Simulation summary

TiCo in P4/mmm / MEAM (force field) (remark: doubtful: the cell and its end members may not have kept one structure) / mixing energy relative to Ti and Co in the Fm-3m structure: -453.0 meV per atom